UPtGa (P-62m), Si substituting for Ga, 11.1% Si
functional: DFT-PBEsol
lattice constant a: 6.893 Å
lattice constant c: 4.081 Å
mean distance from the doped site to its 12 nearest neighbours: 2.949 Å
change in volume per atom: -0.262 %

IrMoO$_5$ (Amm2)
functional: DFT-r2SCAN
remark: doubtful: the average over energy may be far from the value at the Fermi level itself, and can even change the other way
density of states within about 0.4 eV of the Fermi level: 0.298 states/eV per atom

Ta$_2$NbVO$_{10}$ (Amm2), neutral Nb$_\text{Ta}$ center (site 1 of 2), 28-atom cell, from the pure elements
functional: DFT-r2SCAN
formation energy: 0.6 eV

SrCuCo₂F₈ (Cmmm), (010) surface, 7.2 Å slab
functional: r2SCAN+rVV10
ionization potential: 5.7 eV